tetragonal Cs2GeCl5Br (space group I4mm) / mBEEF / calculated bandgap 2.34 eV
WNb3S7Te (space group Pm), +2.4% biaxial strain in the (001) plane / HSE / calculated bandgap 0.00 eV
orthorhombic ordered Al2Se2Te0.5S0.5 (space group Pmm2), +1.5% biaxial strain parallel to (100) / evGW@r2SCAN / calculated bandgap 4.21 eV
Sr2TaNO3 (space group Immm), -1.5% biaxial strain in the (001) plane / HSE / calculated bandgap 1.77 eV
monoclinic SnTe3 (space group P2_1/m), fixed FeTe3 cell / HSE / calculated bandgap 0.00 eV
tetragonal PdNi2In (space group P4/mmm), -1% biaxial strain parallel to (001) / PBEsol+DMFT / calculated bandgap 0.00 eV
tetragonal DyPtSb (space group I-4m2), uniaxially strained by -1% along [001] / GGA-PBEsol / calculated bandgap 0.00 eV
rhombohedral BiVCl6 (space group R-3), uniaxially strained by +2% along [0001] / BEEF-vdW / calculated bandgap 0.24 eV
KFeO6Cl (space group P312), at 5 GPa / LDA / calculated bandgap 0.00 eV
wurtzite ZnS / HSE06@PBE / calculated bandgap 3.38 eV [lab value: band gap 3.91 eV (2H, 2 K, gap at Gamma)]
HfNi3 (space group Pmmn), on the lattice of NbNi3 / HSE / calculated bandgap 0.00 eV
La3Y2ScO9 (space group P3m1) / M11 / calculated bandgap 10.11 eV